DFT results

crystal	symmetry	system	method	density of states within about 0.2 eV of the Fermi energy [states/eV per atom]
ordered Cd0.8Hg0.2O(100)	C2/m	19.3 Å slab	r²SCAN+D3(BJ)	0.058